When Si2GeSn (Fmm2) (at 2 GPa) is calculated with PBEsol on HSE06 bands + SOC, the μ_p at 300 K (isotropic average) is 1587 cm²/Vs.

When TiSi2C3 (I-4m2) (-0.75% uniaxial deformation along [001]) is calculated with PBEsol on HSE06 bands + SOC (remark: doubtful), the μ_p at 300 K (isotropic average) is 279.2 cm²/Vs, the longitudinal hole mobility μ_h (along the stress, T = 300 K) is 358.1 cm²/Vs and the 300 K mobility of holes averaged over directions perpendicular to the stress is 239.8 cm²/Vs.

We ran PBEsol on HSE06 bands + SOC on Li2BeSi (F-43m) (remark: doubtful) and found that its μ_p at 300 K (isotropic average) is 795.5 cm²/Vs.

When MgSnN2 (I-42d) is calculated with PBEsol on HSE06 bands + SOC (remark: doubtful), the μ_p at 300 K (isotropic average) is 28.07 cm²/Vs, the hole mobility in the ab plane at 300 K is 27.87 cm²/Vs, the hole mobility μ_h along [001] at 300 K is 28.46 cm²/Vs, the longitudinal hole mobility μ_h (along the stress, T = 300 K) is 27.87 cm²/Vs and the 300 K mobility of holes averaged over directions perpendicular to the stress is 28.16 cm²/Vs.

When half-Heusler TaRuSb (+1.2% uniaxial deformation along [001]) is calculated with PBEsol on HSE06 bands + SOC, the μ_p at 300 K (isotropic average) is 114.0 cm²/Vs, the longitudinal hole mobility μ_h (along the stress, T = 300 K) is 123.4 cm²/Vs and the 300 K mobility of holes averaged over directions perpendicular to the stress is 109.2 cm²/Vs.

We ran PBEsol on HSE06 bands + SOC on TaSe2H (R3m) (remark: doubtful) and found that its μ_p at 300 K (isotropic average) is 131.7 cm²/Vs, its hole mobility in the ab plane at 300 K is 155.3 cm²/Vs and its hole mobility μ_h along [001] at 300 K is 84.46 cm²/Vs.

We ran PBEsol on HSE06 bands + SOC on SiGe (R-3m) (-0.75% biaxial strain in the (0001) plane) (remark: doubtful) and found that its μ_p at 300 K (isotropic average) is 4515 cm²/Vs, its average hole mobility in the strained plane at 300 K is 6245 cm²/Vs and its μ_h (300 K, perpendicular to the strained plane) is 1055 cm²/Vs.

We ran PBEsol on HSE06 bands + SOC on LiHfIrSn (F-43m) and found that its μ_p at 300 K (isotropic average) is 59.58 cm²/Vs.

When NbSe2H (R3m) is calculated with PBEsol on HSE06 bands + SOC (remark: doubtful), the μ_p at 300 K (isotropic average) is 115.2 cm²/Vs, the hole mobility in the ab plane at 300 K is 141.5 cm²/Vs and the hole mobility μ_h along [001] at 300 K is 62.77 cm²/Vs.

We ran PBEsol on HSE06 bands + SOC on ordered Sn0.25Si0.25Ge0.5 (P-4m2) (ε_biax = -1.5% in the (001) plane) (remark: doubtful) and found that its μ_p at 300 K (isotropic average) is 3906 cm²/Vs and its μ_h (300 K, perpendicular to the strained plane) is 3715 cm²/Vs.

We ran PBEsol on HSE06 bands + SOC on LiMgP (R-3m) (remark: doubtful) and found that its μ_p at 300 K (isotropic average) is 45.47 cm²/Vs and its hole mobility in the ab plane at 300 K is 22.41 cm²/Vs.

We ran PBEsol on HSE06 bands + SOC on wurtzite BeS (P63mc) (pressure: 4 GPa) and found that its μ_p at 300 K (isotropic average) is 194.1 cm²/Vs, its hole mobility in the ab plane at 300 K is 221.1 cm²/Vs and its hole mobility μ_h along [001] at 300 K is 139.9 cm²/Vs.

We ran PBEsol on HSE06 bands + SOC on half-Heusler TiPtGe (F-43m) and found that its μ_p at 300 K (isotropic average) is 85.84 cm²/Vs, its longitudinal hole mobility μ_h (along the stress, T = 300 K) is 85.84 cm²/Vs and its 300 K mobility of holes averaged over directions perpendicular to the stress is 85.84 cm²/Vs.

We ran PBEsol on HSE06 bands + SOC on Al2BP3 (I-4m2) (sheared by +6.75% between the [110] and [001] axes) and found that its μ_p at 300 K (isotropic average) is 378.4 cm²/Vs.

When TaIrGe (F-43m) (+1.6% biaxial strain in the (110) plane) is calculated with PBEsol on HSE06 bands + SOC, the μ_p at 300 K (isotropic average) is 97.51 cm²/Vs, the average hole mobility in the strained plane at 300 K is 88.12 cm²/Vs and the μ_h (300 K, perpendicular to the strained plane) is 116.3 cm²/Vs.

We ran PBEsol on HSE06 bands + SOC on GaAl3N4 (P-43m) (-0.75% biaxial strain in the (111) plane) (remark: doubtful) and found that its μ_p at 300 K (isotropic average) is 35.81 cm²/Vs and its μ_h (300 K, perpendicular to the strained plane) is 13.97 cm²/Vs.

We ran PBEsol on HSE06 bands + SOC on MoSTe (R3m) (ε_biax = -1% in the (0001) plane) and found that its μ_p at 300 K (isotropic average) is 105.4 cm²/Vs and its average hole mobility in the strained plane at 300 K is 131.0 cm²/Vs.

We ran PBEsol on HSE06 bands + SOC on BSe (R-3m) (ε_biax = -2% in the (0001) plane) (remark: doubtful) and found that its μ_p at 300 K (isotropic average) is 249.2 cm²/Vs and its μ_h (300 K, perpendicular to the strained plane) is 492.9 cm²/Vs.

When SiP (R-3m) is calculated with PBEsol on HSE06 bands + SOC (remark: doubtful), the μ_p at 300 K (isotropic average) is 360.1 cm²/Vs, the hole mobility in the ab plane at 300 K is 153.6 cm²/Vs and the hole mobility μ_h along [001] at 300 K is 773.0 cm²/Vs.

When w-BAs (-1.5% uniaxial deformation along [0001]) is calculated with PBEsol on HSE06 bands + SOC (remark: doubtful), the μ_p at 300 K (isotropic average) is 5731 cm²/Vs, the longitudinal hole mobility μ_h (along the stress, T = 300 K) is 3443 cm²/Vs and the 300 K mobility of holes averaged over directions perpendicular to the stress is 6875 cm²/Vs.

We ran PBEsol on HSE06 bands + SOC on InN (F-43m) (+1% uniaxial strain along [110]) (remark: doubtful) and found that its μ_p at 300 K (isotropic average) is 111.9 cm²/Vs, its longitudinal hole mobility μ_h (along the stress, T = 300 K) is 85.23 cm²/Vs and its 300 K mobility of holes averaged over directions perpendicular to the stress is 125.2 cm²/Vs. Measurements on unstrained InN (wurtzite, P63mc) find a hole mobility of 30 cm²/(V s) (300 K).

We ran PBEsol on HSE06 bands + SOC on LiNbRhTl (F-43m) (remark: doubtful: the result may have an error that comes from the set-up or the analysis) and found that its μ_p at 300 K (isotropic average) is 318.5 cm²/Vs.

We ran PBEsol on HSE06 bands + SOC on Sc2InAlN4 (C2/m) (-1.6% uniaxial deformation along [100]) (remark: doubtful) and found that its μ_p at 300 K (isotropic average) is 80.96 cm²/Vs and its 300 K mobility of holes averaged over directions perpendicular to the stress is 37.45 cm²/Vs.

We ran PBEsol on HSE06 bands + SOC on TiSiC2 (P-4m2) (pressure: 3 GPa) and found that its μ_p at 300 K (isotropic average) is 235.5 cm²/Vs, its hole mobility in the ab plane at 300 K is 144.0 cm²/Vs and its hole mobility μ_h along [001] at 300 K is 418.6 cm²/Vs.